Calculated properties

compound	space group	case	theory	remark	electron work function [eV]
ZrPd5In4	P4/mmm	(110) surface, 9.4 Å film	optB88-vdW	-	4.23
GaIn$_4$P$_2$As$_3$	#5	(100) surface plane, 4.7 Å film	r2SCAN	-	4.20
HfZrAg2	-	(110) film, about 7 Å thick, with Nb for the outermost Zr	HSE06	-	4.09
lanthanum nickel copper germanide La$_2$NiCuGe$_2$	#187	(11$\bar{2}$0) surface plane, 8.3 Å film	r2SCAN	-	3.68
intermetallic HfFeRhAl	#216	(110) surface plane, 6.5 Å film	r2SCAN	doubtful	4.46
intermetallic Sc$_2$ZnGa	-	thin (110)-oriented layer, about 9 Å thick, with In for the outermost Ga	r2SCAN	-	3.86
intermetallic Ta$_8$Ru	#139	(100) surface plane, 9.7 Å film	PBEsol	-	4.02
intermetallic Ru$_5$Ni	#155	(10$\bar{1}$0) surface plane, 6.6 Å film	BEEF-vdW	-	4.69
zirconium tantalum molybdenum carbide Zr$_2$Ta$_2$MoC$_5$	#44	(010) surface plane, 4.5 Å film	HISS	doubtful	2.98
intermetallic MgRh$_3$In$_2$	#123	(110) surface plane, 4.5 Å film	r2SCAN	-	4.37
Ta$_2$CS$_2$	-	neutral sulfur vacancy (V$_{\mathrm{S}}$) in a sheet, 35-atom cell	HSE06	doubtful	5.49
RhPt2Bi4	-	(001) film, about 12 Å thick (on the ordered crystal's own axes), with Sn for the outermost Bi	MGGAC	-	4.69
SrGeF	#166	(11$\bar{2}$0) surface plane, 6.1 Å film	r2SCAN	doubtful	2.94
intermetallic Rh$_3$Ni$_4$	-	thin (001)-oriented layer, about 12 Å thick ({100} on the underlying cubic axes), with Co for the outermost Rh	r2SCAN	-	4.29
YZn2Ga2	I4/mmm	(100) surface, 12.1 Å film	r2SCAN	-	4.15
InSb$_2$Te$_4$	#166	two-dimensional crystal, 2 layers	HSE03	-	4.60
ScNiGe	Pnma	(010) surface, 6.1 Å film	r2SCAN	-	4.24
lanthanum aluminum germanide LaAlGe$_2$	-	thin (001)-oriented layer, about 7 Å thick (on the ordered crystal's own axes), with Co for the outermost Al	HSE06	doubtful: this k-mesh is coarse for a metal	3.95
intermetallic BaSrAgBi	#216	(110) surface plane, 11.5 Å film	GAM	doubtful	2.97
manganese iridium silicide Mn$_3$IrSi	#198	(110) surface plane, 8.8 Å film	GAM	doubtful	4.49
intermetallic Ti$_4$TaAl$_5$	#123	(110) surface plane, 7.9 Å film	HISS	-	4.16
CoSe2	-	(001) film, about 10 Å thick, with Te for the outermost Se	r2SCAN	-	5.07
intermetallic LiTaCoGa	#216	(110) surface plane, 6.2 Å film	r2SCAN	-	3.54
TaAsTe	#71	(001) surface plane, 19.3 Å film	BLYP	-	4.53